Calculated properties

compound	symmetry	theory	result
CsRb2AsF6	P21/c	r2SCAN	electron density of states mass 6.8 m_e; effective density of conduction states at 300 K 4.4e+20 per cm³; distance to the next conduction band 0.00 eV; hole mass 4.9 m_e; hole density of states mass 8.1 m_e; effective density of valence states at 300 K 5.8e+20 per cm³
RbIn2PuBr6	P1	r2SCAN+rVV10	electron density of states mass 23 m_e; effective density of conduction states at 300 K 2.7e+21 per cm³; distance to the next conduction band of its spin 0.02 eV; hole density of states mass 20 m_e; effective density of valence states at 300 K 2.2e+21 per cm³; distance to the next valence band of its spin 0.16 eV
LiMnF4·H2O	Pnma	r2SCAN+U	electron density of states mass 8.4 m_e; effective density of conduction states at 300 K 6.1e+20 per cm³; distance to the next conduction band of its spin 0.00 eV; distance to the conduction bottom of the other spin 1.89 eV; hole mass 4.1 m_e; hole density of states mass 2.9 m_e
Ca2CdTeO6	P21/c	r2SCAN	electron density of states mass 0.44 m_e; effective density of conduction states at 300 K 7.3e+18 per cm³; distance to the next conduction band 1.81 eV; hole mass 3.8 m_e; hole density of states mass 8.0 m_e; effective density of valence states at 300 K 5.7e+20 per cm³
NbAsO4	Pnna	r2SCAN	electron density of states mass 2.0 m_e; effective density of conduction states at 300 K 7.2e+19 per cm³; distance to the next conduction band 0.00 eV; hole mass 3.0 m_e; hole density of states mass 5.2 m_e; effective density of valence states at 300 K 2.9e+20 per cm³
FeGeMoO6	P42nm	r2SCAN+U	electron density of states mass 8.7 m_e; effective density of conduction states at 300 K 6.4e+20 per cm³; distance to the next conduction band of its spin 0.00 eV; hole mass 5.7 m_e; hole density of states mass 9.7 m_e; effective density of valence states at 300 K 7.6e+20 per cm³
MgCoF5	Immm	r2SCAN+U	electron density of states mass 27 m_e; effective density of conduction states at 300 K 3.5e+21 per cm³; distance to the next conduction band of its spin 0.00 eV; hole mass 7.5 m_e; hole density of states mass 14 m_e; effective density of valence states at 300 K 1.4e+21 per cm³
Li6FeV(CO3)2(PO4)2	Pm	r2SCAN+U	electron density of states mass 24 m_e; effective density of conduction states at 300 K 3e+21 per cm³; distance to the next conduction band of its spin 0.24 eV; hole density of states mass 27 m_e; effective density of valence states at 300 K 3.6e+21 per cm³; distance to the next valence band of its spin 0.07 eV
Cs7Cd3Br13	I4/mcm	r2SCAN+rVV10	electron density of states mass 0.45 m_e; effective density of conduction states at 300 K 7.6e+18 per cm³; distance to the next conduction band 0.51 eV; hole mass 6.3 m_e; hole density of states mass 8.7 m_e; effective density of valence states at 300 K 6.5e+20 per cm³
RhF3	R-3c	r2SCAN	electron density of states mass 9.1 m_e; effective density of conduction states at 300 K 6.9e+20 per cm³; distance to the next conduction band 0.16 eV; hole mass 3.5 m_e; hole density of states mass 3.2 m_e; effective density of valence states at 300 K 1.4e+20 per cm³
C17H9Cl2NO3Zn	P-1	r2SCAN+rVV10	electron density of states mass 6.0 m_e; effective density of conduction states at 300 K 3.7e+20 per cm³; distance to the next conduction band 0.16 eV; hole mass 4.6 m_e; hole density of states mass 4.3 m_e; effective density of valence states at 300 K 2.2e+20 per cm³
LaCu4In	F-43m	r2SCAN	electron density of states mass 1.3 m_e; effective density of conduction states at 300 K 3.9e+19 per cm³; distance to the next conduction band 0.00 eV; hole mass 0.48 m_e; hole density of states mass 1.7 m_e; effective density of valence states at 300 K 5.5e+19 per cm³
MgGaAlS4	I-4	r2SCAN	electron density of states mass 0.35 m_e; effective density of conduction states at 300 K 5.2e+18 per cm³; distance to the next conduction band 0.22 eV; hole mass 3.5 m_e; hole density of states mass 11 m_e; effective density of valence states at 300 K 9.6e+20 per cm³
Sr2PdTeO6	C2/m	r2SCAN	electron density of states mass 5.9 m_e; effective density of conduction states at 300 K 3.6e+20 per cm³; distance to the next conduction band 2.24 eV; hole mass 3.1 m_e; hole density of states mass 6.7 m_e; effective density of valence states at 300 K 4.3e+20 per cm³
Ti2O3	C2/m	r2SCAN+U	electron density of states mass 6.2 m_e; effective density of conduction states at 300 K 3.9e+20 per cm³; distance to the next conduction band of its spin 0.10 eV; hole mass 4.0 m_e; hole density of states mass 8.0 m_e; effective density of valence states at 300 K 5.7e+20 per cm³
K2LiMnO4	C2/m	r2SCAN+U	electron density of states mass 7.2 m_e; effective density of conduction states at 300 K 4.9e+20 per cm³; distance to the next conduction band of its spin 0.00 eV; distance to the conduction bottom of the other spin 0.73 eV; hole mass 5.3 m_e; hole density of states mass 3.5 m_e
Cd4GeS6	Cc	r2SCAN	electron density of states mass 0.23 m_e; effective density of conduction states at 300 K 2.7e+18 per cm³; distance to the next conduction band 0.85 eV; hole mass 1.3 m_e; hole density of states mass 1.4 m_e; effective density of valence states at 300 K 4.2e+19 per cm³
RbSc(CO3)2	C2/c	r2SCAN	electron density of states mass 1.5 m_e; effective density of conduction states at 300 K 4.6e+19 per cm³; distance to the next conduction band 0.10 eV; hole mass 4.8 m_e; hole density of states mass 7.5 m_e; effective density of valence states at 300 K 5.1e+20 per cm³
AgSb3S5	C2/m	r2SCAN	electron density of states mass 0.43 m_e; effective density of conduction states at 300 K 7.2e+18 per cm³; distance to the next conduction band 0.15 eV; hole mass 0.45 m_e; hole density of states mass 0.61 m_e; effective density of valence states at 300 K 1.2e+19 per cm³
Hg2Mo5O16	P2/c	r2SCAN	electron density of states mass 5.3 m_e; effective density of conduction states at 300 K 3.1e+20 per cm³; distance to the next conduction band 0.00 eV; hole mass 3.5 m_e; hole density of states mass 3.1 m_e; effective density of valence states at 300 K 1.4e+20 per cm³
K4Na2Pd(HIO6)2·8H2O	P-1	r2SCAN	electron density of states mass 0.95 m_e; effective density of conduction states at 300 K 2.3e+19 per cm³; distance to the next conduction band 0.28 eV; hole density of states mass 22 m_e; effective density of valence states at 300 K 2.6e+21 per cm³; distance to the next valence band 0.09 eV
C14H26N4O10	P-1	r2SCAN+rVV10	electron density of states mass 14 m_e; effective density of conduction states at 300 K 1.3e+21 per cm³; distance to the next conduction band 1.12 eV; hole density of states mass 20 m_e; effective density of valence states at 300 K 2.2e+21 per cm³; distance to the next valence band 0.23 eV
SrMoF6	P-1	r2SCAN+U	electron density of states mass 18 m_e; effective density of conduction states at 300 K 2e+21 per cm³; distance to the next conduction band of its spin 1.07 eV; hole density of states mass 34 m_e; effective density of valence states at 300 K 5e+21 per cm³; distance to the next valence band of its spin 0.00 eV
Ba4TiSn3Si12O36	P312	r2SCAN	electron density of states mass 19 m_e; effective density of conduction states at 300 K 2.1e+21 per cm³; distance to the next conduction band 0.00 eV; hole mass 7.1 m_e; hole density of states mass 8.6 m_e; effective density of valence states at 300 K 6.3e+20 per cm³
C10H9N	P21/c	r2SCAN+rVV10	electron density of states mass 2.4 m_e; effective density of conduction states at 300 K 9.2e+19 per cm³; distance to the next conduction band 0.00 eV; hole mass 6.6 m_e; hole density of states mass 7.2 m_e; effective density of valence states at 300 K 4.8e+20 per cm³
C18H14N2	P21	r2SCAN+rVV10	electron density of states mass 15 m_e; effective density of conduction states at 300 K 1.5e+21 per cm³; distance to the next conduction band 0.00 eV; hole mass 12 m_e; hole density of states mass 13 m_e; effective density of valence states at 300 K 1.2e+21 per cm³
InAlP2Se8	P222	r2SCAN+rVV10	electron density of states mass 5.3 m_e; effective density of conduction states at 300 K 3.1e+20 per cm³; distance to the next conduction band 0.00 eV; hole mass 1.4 m_e; hole density of states mass 1.3 m_e; effective density of valence states at 300 K 3.8e+19 per cm³
LiTl2NbS4	Fddd	r2SCAN+rVV10	electron density of states mass 3.5 m_e; effective density of conduction states at 300 K 1.7e+20 per cm³; distance to the next conduction band 0.00 eV; hole mass 0.83 m_e; hole density of states mass 1.3 m_e; effective density of valence states at 300 K 3.8e+19 per cm³
FrEuCl3	P4/mbm	r2SCAN+rVV10	electron density of states mass 0.23 m_e; effective density of conduction states at 300 K 2.8e+18 per cm³; distance to the next conduction band of its spin 0.20 eV; distance to the conduction bottom of the other spin 0.11 eV; hole mass 15 m_e; hole density of states mass 14 m_e
NaYZnSe3	P21/m	r2SCAN+rVV10	electron density of states mass 0.98 m_e; effective density of conduction states at 300 K 2.4e+19 per cm³; distance to the next conduction band 0.38 eV; hole mass 0.90 m_e; hole density of states mass 1.9 m_e; effective density of valence states at 300 K 6.8e+19 per cm³
Tl6SBr4	P4/mnc	r2SCAN+rVV10	electron density of states mass 0.34 m_e; effective density of conduction states at 300 K 5.1e+18 per cm³; distance to the next conduction band 0.05 eV; hole mass 0.33 m_e; hole density of states mass 0.47 m_e; effective density of valence states at 300 K 8.1e+18 per cm³
MgSn2O3	Pnma	r2SCAN	electron density of states mass 0.67 m_e; effective density of conduction states at 300 K 1.4e+19 per cm³; distance to the next conduction band 0.00 eV; hole mass 0.66 m_e; hole density of states mass 1.3 m_e; effective density of valence states at 300 K 3.6e+19 per cm³